Calculated properties

rev-vdW-DF2 run on α-cristobalite SiO2(101) at a coverage of 4.9 NH2 nm⁻², band of the Si-N stretch of NH2 bonded to Si (mixed with the motion of the slab's own bonds; 3 modes per cell) at the reacting site before the step N-H* + Hf(NEtMe)4 → N-Hf(NEtMe)3* + HNEtMe, 1.6 nm² cell (remark: not checked against measurements; one of several forms of this termination) finished: IR intensity per cell with the field normal to the surface = 140 km/mol
DFT (PBEsol) run on (314) twin grain boundary in C11b MoSi2 (remark: not checked against measurements) finished: work of separation into two free surfaces = 3.25 J/m2
r2SCAN meta-GGA run on amorphous InGaZnO_x (In/Ga/Zn molar ratio 3/1/2), O atom (bonded to 2 In and 2 Zn; 3.01 Å from the defect) at an O vacancy holding one H (charge -1; as H on metal; the missing O was bonded to 2 In, 1 Ga and 1 Zn; nearest metals Ga at 1.9 Å, Zn at 1.9 Å, In at 2.1 Å, In at 2.3 Å and In at 3.7 Å) (remark: such values missed their lab check; a learned potential made the glass; metals trap two of the electrons, and in HSE06 such forms are almost never as stable as charge +1) finished: oxygen-17 quadrupolar coupling C_Q = 2.24 MHz, EFG tensor asymmetry = 0.39
r2SCAN ΔSCF run on amorphous InGaZnO_x (In/Ga/Zn molar ratio 1/3/2), In atom (neighbours O at 2.11, 2.12, 2.15 and 2.19 Å; H at 1.80 Å; nearest metal Zn at 3.00 Å; 1.8 Å from the defect) at interstitial H (charge -1; as H on metal; nearest metals In at 1.8 Å, Zn at 2.0 Å, In at 2.8 Å, Ga at 2.9 Å and Zn at 3.2 Å) (remark: not checked against measurements; a learned potential made the glass; usually not the lowest form at this charge; without the cell's charged background, about 0.2 eV higher per unit of positive charge) finished: XPS chemical shift ΔEb of the In 3d level relative to its mean in the defect-free film = -0.23 eV
ωB97M-V//ωB97X-D3(BJ) run on the gas-phase ion-pair formation e⁻ + Ga(allyl)3 → Ga(allyl)2⁺ + allyl⁻ + e⁻ (remark: not checked against measurements) finished: thermochemical threshold at 0 K = 7.87 eV
HSE06 on r2SCAN+rVV10 geometries run on AcBbA BcCaB-stacked α-In2Se3 bilayer with the fourfold-coordinated sides facing inward, at +2% biaxial strain, sites lettered from the bottom, anions in capitals (remark: not checked against measurements; a layer's own planes slip at some shifts, so it may keep its form only by symmetry) finished: mean on-site electrostatic potential of the top layer with respect to that of the bottom layer = 12.2 mV
RPBE//rev-vdW-DF2 run on the reaction SiCl2I* → SiCl2* + I* on Co/Si-terminated CoSi(100) (remark: not checked against measurements) finished: reaction energy E_rxn, non-interacting separate adsorbates = 0.22 eV
rev-vdW-DF2 run on Rh single atom + V_S(top) in free-standing 1H-TaS2 monolayer, where it lands from above (remark: the same calculation in r2SCAN+rVV10 missed its lab check) finished: height above the mid-plane of the sheet = 1.58 Å
r2SCAN with spin–orbit coupling run on NiW3B3 [Cmcm], r2SCAN structure, axes a < b < c finished: ballistic conductance per unit area across the (001) plane = 0.420 ×10¹⁵ S/m², ballistic conductance per unit area across the (100) plane = 0.458 ×10¹⁵ S/m², ballistic conductance per unit area across the (010) plane = 0.494 ×10¹⁵ S/m², ballistic conductance per unit area across the (110) plane = 0.465 ×10¹⁵ S/m², ballistic conductance per unit area across the (101) plane = 0.454 ×10¹⁵ S/m², ballistic conductance per unit area across the (011) plane = 0.488 ×10¹⁵ S/m²
r2SCAN-D4//PBE0-D3(BJ) run on gas-phase reaction ZrCpCl3 → ZrCl3 + Cp (remark: not checked against measurements) finished: reaction enthalpy for bond cleavage at 298 K = 395.2 kJ/mol
r2SCAN+rVV10 run on polar Pca2₁ Hf0.5Zr0.5O2 containing Ba on 3.12% of cation sites together with compensating O-site vacancies on 1.56% of O sites, stress-free, one quasi-random Zr16Hf15BaO63 cell, uniform polarization reversal through the tetragonal structure (remark: not checked against measurements) finished: polarisation switching barrier = 66.4 meV per formula unit, energy of the polarization-reversed state with respect to the starting state, for a fixed dopant arrangement = 51.9 meV per formula unit, spontaneous polarisation along c, taken as half the switched charge = 47.3 μC/cm2
HSE06 hybrid DFT run on c-Si, substitutional boron impurity next to a substitutional gallium impurity (BSi–GaSi), charge -1, spin 1/2, about C3v symmetry, nucleus: Si with 4 Si at 2.36 to 2.37 Å, 5.77 Å from the atom with the most spin, mean of 3 alike (remark: probably depends on the cell's size) finished: site spin magnetisation (Voronoi-cell integration) = 0.010 electrons, p-orbital spin population in the atom's PAW sphere = 0.004 electrons
r2SCAN ΔSCF on r2SCAN+rVV10 geometries run on (-111)-oriented monoclinic HfO2 after surface hydroxylation (2.3 × 10¹⁴ terminal and 2.3 × 10¹⁴ bridging OH groups/cm²), O atom (bonded to H and C; donating an H bond to O) of intact adsorbed HCOOH, coverage 0.76 per nm² (remark: its lab check passed, but had no case like this; at best metastable, as a reacted form is lower) finished: O 1s binding energy (referenced to the vacuum level of the adsorbate-free surface, calibrated to one measured line) = 539.00 eV, XPS chemical shift of O 1s from the substrate component = 3.80 eV, ΔBE_initial(O 1s) vs. substrate peak = 2.17 eV, O 1s final-state shift vs. the substrate line = 1.63 eV
rev-vdW-DF2 run on F-covered Ru(0001) surface (atomic F adlayer), 1.02 nm² cell finished: adlayer formation energy per adsorbate at 15.7/nm², with gas-phase F2 as the reference state = -2.67 eV, adlayer formation energy per adsorbate at 19.6/nm², with gas-phase F2 as the reference state = -2.19 eV
r2SCAN meta-GGA run on amorphous In-Ga oxide (In:Ga = 1:1), O atom (bonded to 1 In and 2 Ga; 3.87 Å from the defect) at an O vacancy holding one H (charge +1; as H on metal; the missing O was bonded to 1 In and 2 Ga; nearest metals Ga at 1.8 Å, Ga at 2.2 Å, In at 2.5 Å, Ga at 2.8 Å and In at 3.6 Å) (remark: not checked against measurements; a learned potential made the glass; without the cell's charged background, about 0.2 eV higher per unit of positive charge; with the core hole its sign may differ) finished: initial-state oxygen 1s core-electron binding energy minus its mean value in the film without defects = 0.03 eV, O 1s binding energy shift in the initial-state approximation, relative to the same atom without the defect = 0.00 eV
a collision-limit estimate on PBE0-D3(BJ) run on gas-phase reaction InMe2(SiCl3) → InMe2 + SiCl3 (remark: not checked against measurements) finished: log10 of an upper bound on the high-pressure rate constant in s⁻¹ at 200 °C = -10.8, log10 of an upper bound on the high-pressure rate constant in s⁻¹ at 300 °C = -5.7, log10 of an upper bound on the high-pressure rate constant in s⁻¹ at 400 °C = -2.1
r2SCAN on r2SCAN+rVV10 geometries run on hydrogenated amorphous silicon carbonitride (SiCN:H) with 39% H (modelled as Si36N22C28H54), one NO molecule, at one cell's lowest site, centred 2.64 Å from the nearest atom of the undisturbed glass, closest contact N to H 2.39 Å (remark: not checked against measurements; the glass is a bond-switching model; the search can miss sites where the gas takes an electron or reacts) finished: dissolution energy (referenced to the free gas, negative if favorable) = -0.12 eV
transition-state theory on PBEsol with r2SCAN+rVV10's prefactor run on isolated Ru adatom on W(110) with 25% Pt in the top layer (remark: not checked against measurements; the added element's arrangement is assumed; the prefactor is assumed, and may be tenfold off) finished: exchange frequency per pathway with a surface atom at 25 °C = 5.1e-06 s⁻¹, exchange frequency per pathway with a surface atom at 100 °C = 0.017 s⁻¹, exchange frequency per pathway with a surface atom at 250 °C = 180 s⁻¹, exchange frequency per pathway with a surface atom at 400 °C = 30000 s⁻¹
r2SCAN meta-GGA run on the 180° domain wall on (100) in tetragonal BaTiO3, at -1.5% biaxial strain across the polar axis (remark: the same calculation in r2SCAN+rVV10 missed its lab check) finished: tanh-profile domain wall width, 2ξ = 2.2 Å
r2SCAN+rVV10 run on glassy AlN, one N2 molecule, at one cell's lowest site, centred 2.27 Å from the nearest atom of the undisturbed glass, closest contact N to Al 2.11 Å (remark: not checked against measurements; a learned potential made the glass; for the intact gas, which may also react with the glass; the gas is partly an ion, which semilocal DFT favours) finished: dissolution energy (referenced to the free gas, negative if favorable) = 3.01 eV, ZPE correction to the solution energy = 0.07 eV
scalar-relativistic LDA run on single gas-phase pair of neutral N and Na atoms, lowest electronic state found, relative to the separate atoms (remark: not checked against measurements) finished: two-body interaction energy at 0.3 Å separation = 840.2 eV, two-body interaction energy at 0.35 Å separation = 587.7 eV, two-body interaction energy at 0.4 Å separation = 417.0 eV, two-body interaction energy at 0.45 Å separation = 300.1 eV, two-body interaction energy at 0.5 Å separation = 218.6 eV, two-body interaction energy at 0.6 Å separation = 121.1 eV
r2SCAN+rVV10 run on fivefold-coordinated site on the α-AlF3 (01-12) surface, reaction Al* + 3 F* + Hacac(g) → Al vacancy + AlF2(acac)(g) + HF(g) at a top Al atom (originally bonded to 5 F), 1.92 nm² cell (remark: this method missed its lab check on which materials etch) finished: overall reaction energy per atom removed = 4.50 eV
r2SCAN with spin–orbit coupling run on Cu2As [P4/nmm] (remark: not checked against measurements) finished: Fermi surface area (both spin channels included) = 29.3 Å⁻², average Fermi velocity = 8.38 ×10⁵ m/s, DOS at EF = 0.320 states/(eV atom)
RPBE on r2SCAN geometries run on Ti5Si3 [P6_3/mcm], migration of the lithium interstitial (remark: not checked against measurements) finished: activation energy for migration in the [001] direction = 0.28 eV, activation energy for migration in three dimensions = 2.13 eV, solution energy at the highest saddle point, relative to bulk Li = 2.15 eV
PBE0-D3(BJ)//ωB97X-D3(BJ) run on gaseous InMe, name: methylindium (remark: not checked against measurements) finished: ionization energy without geometry relaxation = 7.45 eV, IP_ad = 7.29 eV
r2SCAN meta-GGA run on Cl on the Si site at the (112)[1-10] symmetric tilt grain boundary in C11b WSi2, substituting for Si on the boundary plane, one solute atom per 0.82 nm² (remark: not checked against measurements; the solute relaxes over 1 Å off that site) finished: segregation energy E_seg (zero: solute substituting in bulk WSi2, negative: bound) = -2.47 eV
ωB97X-D3(BJ) run on gas-phase AlH(CH3)2 + Al(C2H5)3 ligand-exchange product complex before dissociation into Al(C2H5)(CH3)2 and AlH(C2H5)2, singlet finished: distance between the Al and H atoms that become bonded in the reaction = 1.73 Å, aluminum-hydrogen bond order from Mayer analysis for the bond that the reaction forms = 0.47
r2SCAN-D4//ωB97X-D3(BJ) run on gas-phase dissociative electron attachment e⁻ + TaCl2(OMe) → TaCl(OMe)⁻ + Cl (remark: not checked against measurements; a ground state's spin is unsure) finished: thermochemical threshold at 0 K = 4.19 eV
LAK with a full core hole on r2SCAN geometries run on amorphous InGaZnO_x (In/Ga/Zn molar ratio 3/1/1), O atom (neighbours Ga at 1.87 Å (which has 4 O), Zn at 1.99 Å (4 O), In at 2.14 Å (6 O), In at 2.54 Å (6 O)), defect-free, quenched sample 3, 1 eV broadening, energy scale calibrated to ZnO's measured peak (remark: such values missed their lab check; a learned potential made the glass) finished: O K-edge XANES onset energy at σ = 0.25 Mb = 532.12 eV, O K-edge XAS intensity-weighted average energy (IWAE, 528–548 eV) = 538.60 eV, energy of the 1st of 4 peaks in the oxygen K-edge X-ray absorption spectrum = 533.9 eV, E_peak (O K-edge XAS, 2nd of 4 peaks) = 536.7 eV, O K-edge photoabsorption peak location (no. 3 of 4) = 538.6 eV, O K-edge NEXAFS peak position (4th of 4) = 542.4 eV
HSE06 on r2SCAN geometries (VASP) run on Ge [Fd-3m], B on Ge's site at the intrinsic stacking fault on (111), charge 0, with its carrier, as in a heavily doped crystal, relative to its site in the bulk (remark: not checked against measurements; the cell has little or no gap) finished: E_seg (hexagonal stacking, 0.4 Å from the fault midplane) = 0.030 eV, E_seg (hexagonal stacking, 2.9 Å from the fault midplane) = 0.026 eV, segregation energy in a cubic-stacked layer 3.7 Å from the fault centre = -0.016 eV
HSE06 on r2SCAN geometries run on amorphous InGaZnO_x (In/Ga/Zn molar ratio 1/3/6), O atom (bonded to 2 Ga and 1 Zn; 3.79 Å from the defect) at an O vacancy (charge 0; the missing O was bonded to 1 In, 1 Ga and 1 Zn; nearest metals Ga at 1.7 Å, In at 1.8 Å, Zn at 2.5 Å, Zn at 3.3 Å and Zn at 3.5 Å) (remark: such values missed their lab check; a learned potential made the glass) finished: oxygen-17 quadrupolar coupling C_Q = 5.44 MHz
r2SCAN meta-GGA run on an interstitial O2 molecule in amorphous In-Ga-Zn oxide (In:Ga:Zn = 2:1:3), charge 0, as a triplet O2 molecule, with O bonded to Zn at 2.39 Å, and O bonded to Zn at 2.20 Å, Zn at 2.35 Å (remark: a learned potential made the glass) finished: bond length d(O-O) = 1.232 Å, highest local vibrational mode frequency of the defect (harmonic, frozen host) = 1381 cm⁻¹, mean Bader charge on those oxygen atoms = -0.13 e